## titanium aluminum carbide (Ti2AlC) (space group R3m, #160)
r²SCAN results
lightness (L*): 73
a*: -1
b*: 2
chroma C*: 2

## intermetallic Y2CuAl3 (space group P3m1, #156)
r²SCAN results
Y 4d partial density of states at the Fermi level per eV per Y atom: 0.63
Cu 3d partial density of states at the Fermi level per eV per Cu atom: 0.11
Al 3p partial density of states at the Fermi level per eV per Al atom: 0.21

## calcium copper selenide (CaCu3Se3) (space group R-3, #148)
r²SCAN results
real part of the dielectric constant at a wavelength of 633 nm: 4.9
ε2 at 633 nm: 1.1

## calcium nickel germanide (Ca5Ni6Ge6) (space group Im-3m, #229)
r²SCAN results
EFG Vzz (Ni): -0.09 ×10²¹ V/m²
EFG asymmetry (Ni): 0.00
absolute value of eQV_zz/h at the nickel nucleus: 0.336 MHz
highest-frequency Ni NQR line: 0.168 MHz
EFG Vzz (Ge): 0.51 ×10²¹ V/m²
EFG asymmetry (Ge): 0.00

## indium aluminum oxide (InAlO3) (space group R-3, #148)
r²SCAN results
calculated energy band gap: 3.34 eV

## intermetallic Au8Al3 (space group R-3c, #167)
r²SCAN results
calculated energy band gap: 0.00 eV

## intermetallic Pd3PtBi4 (space group Cm, #8)
r²SCAN results
imaginary part of the interband dielectric function at 0.5 eV: 114
imaginary part of the interband dielectric function at 0.75 eV: 64
imaginary part of the interband dielectric function at 1 eV: 46
imaginary part of the interband dielectric function at 1.25 eV: 38
imaginary part of the interband dielectric function at 1.5 eV: 33
imaginary part of the interband dielectric function at 2 eV: 27

## barium zinc zirconium sulfide (Ba6Zn6ZrS14) (space group I4/mcm, #140)
r2SCAN+rVV10 results
conduction-band effective mass parallel to the ab plane: 3.8 m_0
me* along c: 0.72 m_0

## intermetallic V2Co3Ga2 (space group R-3m, #166)
r²SCAN results
heat of formation: -0.19 eV per atom

## F5Mn6O7 (space group P1, #1)
HSE06 results
calculated energy band gap: 1.05 eV

## AgF6Ge (space group P-1, #2)
r²SCAN results
4d-projected electron count per Ag site in the occupied bands: 9.3
centre of gravity of the occupied Ag 4d states with respect to the top of the valence band: -1.95 eV
4s-projected electron count per Ge site in the occupied bands: 0.5
centre of gravity of the occupied Ge 4s states with respect to the top of the valence band: -7.83 eV
4p-projected electron count per Ge site in the occupied bands: 0.7
centre of gravity of the occupied Ge 4p states with respect to the top of the valence band: -4.91 eV

## silver zirconium iodide (Ag2ZrI8) (space group C2/m, #12)
r2SCAN+rVV10 results
4d-projected electron count per Ag site in the occupied bands: 9.8
centre of gravity of the occupied Ag 4d states with respect to the top of the valence band: -3.30 eV
4d-projected electron count per Zr site in the occupied bands: 2.7
5p-projected electron count per I site in the occupied bands: 5.2
centre of gravity of the occupied I 5p states with respect to the top of the valence band: -1.93 eV